First-principles data

We ran RPBE//r2SCAN+rVV10 on the etch step H(g) → H (on the site's neighbour Si), with the surface's Si-Si parted (the first reaction of H• near the Si-Si back bond of (*Si)2(*SiH)SiH; biaxially strained by -2%) on dimerized Si(100)-(2×1) with one terminal Si-H bond per dimer atom (simulation cell of 1.14 nm²) (remark: not checked against measurements) and found that its energy of the product state with respect to the non-interacting reactants is -0.87 eV.